## reaction Mo(CH2CHCH2)Cp(CO)2* → Mo(CH2CHCH2)Cp(CO)* + CO* on Mo(110) precovered with 2.9 CH2CHCH2 per nm², 1.75 nm² cell
optB88-vdW//rev-vdW-DF2 results
remark: the same calculation in rev-vdW-DF2 missed its lab check on clean surfaces' barriers; the layer rearranges into a higher form than its reference, and a lower one may exist; an adsorbed state may be short-lived; the search may have missed a lower arrangement of the layer; only an estimate, as no saddle converged
activation energy (Ea) relative to the adsorbed reactant state: 0.51 eV

## dissociation of adsorbed CCH2CH2CCCH2CHC into adsorbed CCH2CH2CCCHCHC and H on Ru(0001)
r2SCAN+rVV10//rev-vdW-DF2 results
remark: the same calculation in rev-vdW-DF2 missed its lab check
activation energy (Ea) relative to the adsorbed reactant state: 0.69 eV

## HF(a) → F(a) + H(a) dissociation step on the Al/Co-terminated CoAl(110) facet
optB88-vdW//rev-vdW-DF2 results
remark: the same calculation in rev-vdW-DF2 missed its lab check
activation energy (Ea) relative to the adsorbed reactant state: 0.15 eV
TS energy vs. gas-phase reactant: -0.12 eV

## dissociation of adsorbed MoBr2 into adsorbed MoBr and Br on Mo/N-terminated β-Mo2N(001)
r2SCAN+rVV10//rev-vdW-DF2 results
remark: the same calculation in rev-vdW-DF2 missed its lab check
activation energy (Ea) relative to the adsorbed reactant state: 0.33 eV

## C2H5(ads) → C2H4(ads) + H(ads) on ε-TaN(10-11) (N termination)
r2SCAN+rVV10//rev-vdW-DF2 results
remark: the same calculation in rev-vdW-DF2 missed its lab check
activation energy (Ea) relative to the adsorbed reactant state: 0.44 eV

## dissociation of adsorbed SiFCH3 into adsorbed SiCH3 and F on Ir(111)
optB88-vdW//rev-vdW-DF2 results
remark: the same calculation in rev-vdW-DF2 missed its lab check
activation energy (Ea) relative to the adsorbed reactant state: 1.11 eV

## elementary step CHCHCHCHC* + * → CHCCHCHC* + H* on θ-CuAl2(001) with Al termination
RPBE//rev-vdW-DF2 results
activation energy (Ea) relative to the adsorbed reactant state: 0.68 eV

## bond-breaking step that turns adsorbed Ti(NH)Br2 into adsorbed Ti(NH)Br plus bromine adatom on N/Ti-terminated TiN(100)
RPBE//rev-vdW-DF2 results
activation energy (Ea) relative to the adsorbed reactant state: 1.01 eV

## dissociation of adsorbed BF3 into adsorbed BF2 and F on Rh(111)
r2SCAN+rVV10//rev-vdW-DF2 results
remark: the same calculation in rev-vdW-DF2 missed its lab check; the slab's lower magnetic state isn't used
activation energy (Ea) relative to the adsorbed reactant state: 0.94 eV
TS energy vs. gas-phase reactant: 0.60 eV

## elementary step Al(C2H5)3Br* → Al(C2H5)2Br* + C2H5* on Al-terminated γ-phase TiAl(110)
rev-vdW-DF2 results
remark: this method missed its lab check; only an estimate, as no saddle converged; further bonds break past the saddle
activation energy (Ea) relative to the adsorbed reactant state: 0.42 eV

## the reaction CH3CCH* → CH3C* + CH* on Al/Ni-terminated NiAl(110)
optB88-vdW//rev-vdW-DF2 results
remark: the same calculation in rev-vdW-DF2 missed its lab check
activation energy (Ea) relative to the adsorbed reactant state: 1.56 eV
TS energy vs. gas-phase reactant: -0.38 eV

## dissociation of adsorbed CH3CHCH2 into adsorbed CH2CHCH2 and an adsorbed H atom on Si-terminated MnP-type RhSi(011) (axes b < a < c)
optB88-vdW//rev-vdW-DF2 results
remark: the same calculation in rev-vdW-DF2 missed its lab check
activation energy (Ea) relative to the adsorbed reactant state: 0.70 eV
TS energy vs. gas-phase reactant: -0.33 eV

## bond-breaking step that turns adsorbed CH3CH(CH3)NHCCH into adsorbed CH3CH(CH3)NCCH plus hydrogen adatom on Co/Si-terminated CoSi(100)
RPBE//rev-vdW-DF2 results
activation energy (Ea) relative to the adsorbed reactant state: 1.06 eV
TS energy vs. gas-phase reactant: -0.83 eV

## reaction MoF* → Mo* + F* on Mo/Si-terminated tetragonal MoSi2(110)
optB88-vdW//rev-vdW-DF2 results
remark: the same calculation in rev-vdW-DF2 missed its lab check
activation energy (Ea) relative to the adsorbed reactant state: 0.92 eV

## Ni(CO)2* → Ni(CO)* + CO* on Si-terminated NiSi2(111)
RPBE//rev-vdW-DF2 results
activation energy (Ea) relative to the adsorbed reactant state: 0.74 eV

## reaction ring-C6* → chain-C6* on Al/Ir-terminated IrAl(110), chain-C6: a chain of bare carbon atoms, ring-C6: a ring of bare carbon atoms
optB88-vdW//rev-vdW-DF2 results
remark: the same calculation in rev-vdW-DF2 missed its lab check
activation energy (Ea) relative to the adsorbed reactant state: 0.58 eV

## cleavage of the N,N'-dimethylacetamidinate ligand from CuO(Me-amd) adsorbed on Cu(111) (both fragments remaining adsorbed), Me-amd: N,N'-dimethylacetamidinate
rev-vdW-DF2 results
remark: this method missed its lab check
activation energy (Ea) relative to the adsorbed reactant state: 0.80 eV

## CH3NH2 dissociation into CH3 and NH2 on the Si-terminated (011) surface of IrSi (lattice axes b < a < c)
r2SCAN+rVV10//rev-vdW-DF2 results
remark: the same calculation in rev-vdW-DF2 missed its lab check
activation energy (Ea) relative to the adsorbed reactant state: 1.99 eV
TS energy vs. gas-phase reactant: 0.17 eV

## SiH3SiH2SiH2(ads) → SiH3SiH2(ads) + SiH2(ads) on ZrSi2(021) (Si termination, axis order c < a < b)
rev-vdW-DF2 results
remark: this method missed its lab check
activation energy (Ea) relative to the adsorbed reactant state: 0.55 eV

## reaction H2* → 2 H* on Al-terminated Al3Ti(110)
RPBE//rev-vdW-DF2 results
remark: DFT didn't follow the whole path
activation energy (Ea) relative to the adsorbed reactant state: 0.55 eV
TS energy vs. gas-phase reactant: 0.56 eV

## bond-breaking step that turns adsorbed Al(CH3)ClI into adsorbed Al(CH3)Cl plus iodine adatom on Al/Sc-terminated Al3Sc(111)
rev-vdW-DF2 results
remark: this method missed its lab check
activation energy (Ea) relative to the adsorbed reactant state: 0.07 eV
TS energy vs. gas-phase reactant: -2.01 eV

## the reaction SiClF* → SiCl* + F* on Ni/Si-terminated NiSi(010) (axes b < a < c)
RPBE//rev-vdW-DF2 results
activation energy (Ea) relative to the adsorbed reactant state: 0.33 eV

## dissociation of adsorbed CH2CHCH into adsorbed CHCHCH and H on Co(0001)
RPBE//rev-vdW-DF2 results
activation energy (Ea) relative to the adsorbed reactant state: 0.51 eV

## CH2NH* → CH2* + NH* on Si-terminated CoSi2(111)
r2SCAN+rVV10//rev-vdW-DF2 results
remark: the same calculation in rev-vdW-DF2 missed its lab check; the barrier may be too low, as DFT didn't follow the whole path
activation energy (Ea) relative to the adsorbed reactant state: 1.08 eV
TS energy vs. gas-phase reactant: -0.82 eV

## C2H5* → C2H4* + H* on the Al-terminated RuAl(100) surface
rev-vdW-DF2 results
remark: this method missed its lab check
activation energy (Ea) relative to the adsorbed reactant state: 1.22 eV

## dissociation of adsorbed CHCHO into adsorbed CHCO and H on W(110)
optB88-vdW//rev-vdW-DF2 results
remark: the same calculation in rev-vdW-DF2 missed its lab check
activation energy (Ea) relative to the adsorbed reactant state: 0.61 eV

## the reaction CH3CH2C* → CH3CHC* + H* on Ni(111)
rev-vdW-DF2 results
remark: this method missed its lab check
activation energy (Ea) relative to the adsorbed reactant state: 0.81 eV

## SiFCH3(ads) → CH3(ads) + SiF(ads) on C49-TiSi2(021) (Si termination, a < c < b)
optB88-vdW//rev-vdW-DF2 results
remark: the same calculation in rev-vdW-DF2 missed its lab check
activation energy (Ea) relative to the adsorbed reactant state: 1.23 eV

## the reaction CH2CH* → C2H2* + H* on Si-terminated PtSi(011) (axes b < a < c)
rev-vdW-DF2 results
remark: this method missed its lab check
activation energy (Ea) relative to the adsorbed reactant state: 1.46 eV

## surface decomposition of SiCl3I* to SiCl2I* + Cl* on the Si termination of tetragonal-phase WSi2(112)
r2SCAN+rVV10//rev-vdW-DF2 results
remark: the same calculation in rev-vdW-DF2 missed its lab check
activation energy (Ea) relative to the adsorbed reactant state: 0.78 eV
TS energy vs. gas-phase reactant: 0.24 eV